{"compound": "K₂ScRuO₆", "space_group": "Fm3̄m, cubic", "system": "K-site Sr, 1 in 8", "method": "mBEEF", "remark": "doubtful: it includes the strain energy of another functional's geometry", "substitutional energy [eV]": -4.07}